First-principles data

formula	space group	theory	result
CaLa2MgN	P4/mmm, tetragonal	r2SCAN+rVV10	mean Ca Bader volume 16.1 Å^3; mean La Bader volume 29.7 Å^3; mean Mg Bader volume 40.5 Å^3; mean N Bader volume 17.5 Å^3
GaP2O6F	C2/c	DFT-r2SCAN	mean net atomic charge of Ga from Bader analysis 2.21 e; mean net atomic charge of P from Bader analysis 3.91 e; mean net atomic charge of O from Bader analysis -1.54 e; mean net atomic charge of F from Bader analysis -0.79 e
CaNiGe	P4/nmm, tetragonal	DFT-r2SCAN	volume per atom 19.1 Å3/atom
Rh3As2	P-4m2, tetragonal	DFT-r2SCAN	elastic modulus c11 235 GPa; elastic modulus c12 151 GPa; elastic modulus c13 164 GPa; elastic modulus c33 339 GPa; elastic modulus c44 65.8 GPa; elastic modulus c66 68.9 GPa
La4Sn2P	C2/m, monoclinic	DFT-r2SCAN	calculated band gap 0.00 eV
LaPdIn4	Cmcm, orthorhombic	DFT-r2SCAN	absorption cross section per unit volume of a small sphere in water from 400 to 700 nm 16 μm²/μm³; absorption cross section per unit volume of a small sphere in water from 700 to 1350 nm 3.9 μm²/μm³
Tl3Pu2HfSe6	C2/m, monoclinic	r2SCAN+rVV10	volume per atom 28.4 Å3/atom
Rb2MoCl2F4	C2/m, monoclinic	r2SCAN+U	maximum local spin magnetic moment μ_spin within a sphere 1.07 Bohr magnetons